compound & space group & theory & result \\
\hline
BaNi$_2$As$_2$ & P4/mmm & r2SCAN meta-GGA & volume 19.9 Å³ per atom \\
Li$_2$ThBi$_2$ & P-3m1 & HSE06 hybrid DFT & calculated electronic band gap 0.69 eV \\